Calculated properties

| Formula | Symmetry | Theory | Average distance between Ba and its 9 nearest neighbours [Å] | Average distance between Sr and its 9 nearest neighbours [Å] |
|---|---|---|---|---|
| BaSr3Pb4 | Cm | GGA-PBE | 3.762 | 3.726 |